Computed values

According to harmonic transition-state theory on optB88-vdW//rev-vdW-DF2, the reaction MoH(CO)* → Mo(CO)* + H* on Mo(110) (remark: the same calculation in rev-vdW-DF2 missed its lab check on barriers) has a log10 k$_f$(200 °C) in s⁻¹ of 8.7, a log10 k$_f$(300 °C) in s⁻¹ of 9.5, a log10 k$_f$(400 °C) in s⁻¹ of 10.1 and a log10 of the reverse rate constant in s⁻¹ at 300 °C, per site at unit coverages of 11.0.
According to harmonic transition-state theory on optB88-vdW//rev-vdW-DF2, the reaction Ru(dmpd)2* → Ru(CH3C(CH)CHC(CH2)CH3)(dmpd)* + H* on Ru(0001) precovered with 10.1 H per nm² (1.59 nm² cell, dmpd: 2,4-dimethylpentadienyl) (remark: the same calculation in rev-vdW-DF2 missed its lab check on clean surfaces' barriers; the barrier may be too high, as the path starts above the reactants' lowest state; the search may have missed a lower arrangement of the layer; only an estimate, as no saddle converged; may be too fast, as any rise to the separated fragments isn't counted) has a log10 k$_f$(200 °C) in s⁻¹ of 7.3, a log10 k$_f$(300 °C) in s⁻¹ of 8.2 and a log10 k$_f$(400 °C) in s⁻¹ of 8.9.
According to harmonic transition-state theory on rev-vdW-DF2, CH$_2$CH* + O* → CH$_2$C* + OH* on Rh(211) (remark: this method missed its lab check on barriers) has a log10 k$_{fwd}$ (s⁻¹ per site, unit coverages) at 200 °C of 5.1, a log10 k$_{fwd}$ (s⁻¹ per site, unit coverages) at 300 °C of 6.4, a log10 k$_{fwd}$ (s⁻¹ per site, unit coverages) at 400 °C of 7.3 and a log10 of the reverse rate constant in s⁻¹ at 300 °C, per site at unit coverages of 1.4.